Computed values

B7N6P (I-4m2, No. 119) by DFT (LDA) => electronic DOS in a window of about ±0.4 eV centered on the Fermi energy 0.026 states/eV per atom
α-silver(II) fluoride by LDA (VWN) => electronic DOS in a window of about ±0.4 eV centered on the Fermi energy 0.559 states/eV per atom
HfZrMo4N6 (P312, No. 149), +1% equibiaxial strain in (0001) by DFT-PBE => electronic DOS in a window of about ±0.4 eV centered on the Fermi energy 0.328 states/eV per atom
Mn3Se2Te (P3m1, No. 156), in the Cu3Se2Te lattice by DFT-PBE => electronic DOS in a window of about ±0.4 eV centered on the Fermi energy 0.700 states/eV per atom, spin polarization near the Fermi level -10.12 %, largest atomic spin magnetic moment 3.987 μ_B
CoNi4Si10 (C2/m), -0.5% biaxial strain in the (001) plane by DFT-PBEsol => electronic DOS in a window of about ±0.4 eV centered on the Fermi energy 0.220 states/eV per atom, elastic strain energy 0.510 meV/atom, direction-averaged in-plane stress σip (positive for tension) -1.051 GPa
Ti4Ni4GeSi3 (Pm, No. 6), strained +6.75% in shear between [010] and [001] by DFT-PBEsol => electronic DOS in a window of about ±0.4 eV centered on the Fermi energy 0.531 states/eV per atom, elastic strain energy 21.50 meV/atom, shear stress τ 7.849 GPa
Fe4O3F5 (Amm2, No. 38), uniaxial [010] strain of -2.25% by DFT-PBEsol (remark: doubtful) => electronic DOS in a window of about ±0.4 eV centered on the Fermi energy 0.395 states/eV per atom, spin polarization near the Fermi level -6.08 %
VCo2NiSi2 (P21/m), +1% uniaxial strain along [001], other dimensions held by DFT-PBEsol => electronic DOS in a window of about ±0.4 eV centered on the Fermi energy 0.880 states/eV per atom, elastic strain energy 1.245 meV/atom, stress along the uniaxial loading direction (positive for tension) 3.594 GPa